a-InGaZnO4 (low density, 5.24 g/cc), Ga atom (bonded to 4 O; 3.97 Å from the defect) at an O vacancy holding two H (charge +2; as one H on metal and a hydroxyl; the missing O was bonded to 2 In and 2 Zn; nearest metals In at 2.0 Å, In at 2.2 Å, Zn at 2.2 Å, Zn at 2.3 Å and Ga at 3.4 Å) by r2SCAN (remark: not checked against measurements; a learned potential made the glass; without the cell's charged background, about 0.2 eV higher per unit of positive charge; with the core hole its sign may differ) => initial-state Ga 1s binding-energy shift (relative to its element's mean in the defect-free film) 0.08 eV, initial-state Ga 1s binding-energy shift (relative to the same atom without the defect) 0.02 eV